{"compound": "tetragonal ordered Cd₀.₅Zn₀.₅I₂", "space_group": "No. 110", "method": "r²SCAN", "calculated density [g/cm^3]": 4.50, "decomposition energy (negative if stable) [meV/atom]": 4, "crystal binding energy relative to isolated atoms [eV/atom]": 1.98}
{"compound": "half-Heusler NiScSb", "system": "temperature: 300, bands: hse06, carriers: holes, doping: 19", "method": "phonons at Γ and the response to a field (r2SCAN)", "ε_static as supplied to AMSET": 20.7, "effective polar optical phonon energy ħω_po [meV]": 31}
{"compound": "SrAl13Bi3Sb10Te", "space_group": "P3m1", "system": "temperature: 300", "method": "Boltzmann equation in r2SCAN", "average lattice thermal conductivity at room temperature from the Boltzmann transport equation with r2SCAN [W m⁻¹ K⁻¹]": 12.53, "average phonon linewidth-to-frequency ratio at room temperature from the Boltzmann transport equation with r2SCAN [%]": 0.34, "ratio of coherence conductivity κ_c to total lattice thermal conductivity κ_L at room temperature (BTE with the r2SCAN functional) [%]": 1.82}
{"compound": "monoclinic HfSeS", "space_group": "No. 11", "method": "r2SCAN+rVV10", "heat of formation [eV/atom]": -1.67}